DFT results

r2SCAN predicts that orthorhombic MgCu4O3 (space group Immm) has a largest atomic moment of 0.27 μB, a magnetisation of 0.00 T, a size of the spin polarisation at Fermi level of 0.00 % and a lead of parallel spins over the best other order of -7 meV per magnetic atom.
r2SCAN gives tetragonal CuNiW2 (space group I-4m2) a largest atomic moment of 0.28 μB, a magnetisation of 0.15 T, a size of the spin polarisation at Fermi level of 54 % and a lead of parallel spins over the best other order of 6 meV per magnetic atom.